First-principles data

r²SCAN predicts that AgCd₂InS₄ (I4̄2m, #121) (-3% equibiaxial strain in (001)) has a lattice constant a of 5.716 Å, a lattice constant c of 12.03 Å, a density of 4.864 g/cm³, a mean distance to the nearest neighbour of 2.495 Å, a shortest distance from Cd to its first shell of neighbours of 2.533 Å and a longest distance from Cd to its first shell of neighbours of 2.533 Å.
PET-OMat-S (machine-learned potential) gives HfPdNi₂Ge₂ (P4mm, #99) (+1% equibiaxial strain in (001)) a volume of 15 Å³/atom.
PET-OMAD-S (machine-learned potential) gives Ti2NbIr9 (P-3m1) a transverse speed of sound in a polycrystal of 3.154 km/s and an elastic Debye temperature of 429.6 K.
r²SCAN predicts that TiHf₂B₆ (P6/mmm, #191) has a density of states within about 0.2 eV of the Fermi level of 0.095 states/eV per atom, a shear modulus (Hill average) of 256.1 GPa, a Young's modulus (Hill average) of 578.3 GPa, an elastic constant C11 of 638.5 GPa, an elastic constant C12 of 64.79 GPa and an elastic constant C13 of 119.3 GPa.
r²SCAN gives ordered Cs₀.₅Rb₀.₅ZnI₃ (Cm, #8) an electron effective mass of 0.37 m_e.
rVV10 gives SrGaB₂S₆ (R3̄, #148) (remark: doubtful: it includes the strain energy of another functional's geometry) a formation energy of -0.8 eV/atom.
HSE predicts that Ti₂C (P3̄1m, #162) has a density of states within about 0.2 eV of the Fermi level of 0.717 states/eV per atom.
r2SCAN+D3(BJ) predicts that rhombohedral WS₂ (+2.4% strain along [11̄00], no Poisson relaxation) has a mean distance to the nearest neighbour of 2.408 Å, a shortest distance from W to its first shell of neighbours of 2.408 Å and a longest distance from W to its first shell of neighbours of 2.426 Å.